Compound & System & Method & Remark & Log10 of the uptake rate on Ru(0001) over that on SiO2 (350 °C) \\
\hline
clean Ru(0001) compared with amorphous SiO₂ with an OH density of 4.1 nm⁻² & initial uptake of bis(cyclopentadienyl)dihydridomolybdenum with no inhibitor, at 10 Pa precursor & transition-state theory on optB88-vdW//r2SCAN+rVV10 (no better than guessing on published processes) & r2SCAN+rVV10 missed its lab check on sticking probabilities; first steps on ideal surfaces, not a film's selectivity; one patch of a glass that a learned potential made; the slab has a lower form; this approach missed its lab check on selectivity; uptake on Ru(0001) may be too high; uptake on SiO2 may be too high & 3.4 \\